Compound; System; Method; Remark; ΔG_rxn (25 °C, gas-phase byproduct, each gas at 1 bar) [eV]; ΔG_rxn (400 °C, gas-phase byproduct, each gas at 1 bar) [eV]; ΔG_rxn (900 °C, gas-phase byproduct, each gas at 1 bar) [eV]
a-SiC:H with 42 at.% H (modeled as Si40C44H60); reaction Si-CH3 + HCl → Si-Cl + CH4 of one molecule with one Si-CH3 bond, at one 1.88 Å bond picked for a low transition state and as typical, with the attacked Si bonded to 4 C, and the leaving C to 3 H and 1 Si at angles of 106°, 108° and 120° to the bond; r2SCAN+rVV10; "this method missed its lab check on reaction energies; the glass is a bond-switching model"; -1.21; -1.18; -1.12